V<sub>4</sub>CrW (P2/m) by SevenNet-l3i5 (machine-learned potential) → incompressibility 223 GPa
InGa4Sb5 (I-4) by MACE-MPA-0 (machine-learned potential) → incompressibility 47 GPa